Calculated properties

compound	space group	method	phonon free energy at 50 K [meV/atom]	phonon free energy at 100 K [meV/atom]	phonon free energy at 200 K [meV/atom]	phonon free energy at 298 K [meV/atom]	phonon free energy at 600 K [meV/atom]	phonon free energy at 1000 K [meV/atom]
CsTcO₄	Pnma, No. 62	r²SCAN	61	55	33	4	-123	-346
NiInTeO₆	P4₂nm, No. 102	r2SCAN+U	70	68	60	45	-37	-201
Fr₂CaH₄	I4/mmm, No. 139	r²SCAN	76	71	53	29	-79	-275
TlEuMo2O8	P4/nnc	r²SCAN	63	59	44	21	-86	-283
Li₂Ca₂Si₂O₇	P6₁22, No. 178	r²SCAN	83	82	75	62	-11	-161
Ni3TeO8	P2	r2SCAN+U	73	72	66	53	-21	-175
cubic ZrOS	-	r²SCAN	56	55	45	27	-65	-245
ThNCl	P4/nmm	r²SCAN	47	43	28	3	-114	-325